First-principles data

Sc<sub>5</sub>Sb [Cmmm] | MACE-MPA-0 (machine-learned potential) | shear modulus (Hill average): 29.81 GPa | Young's modulus (Hill average): 76.28 GPa | Poisson's ratio (Hill average): 0.279 | longitudinal speed of sound in a polycrystal: 4.872 km/s | transverse speed of sound in a polycrystal: 2.696 km/s | elastic Debye temperature: 312.7 K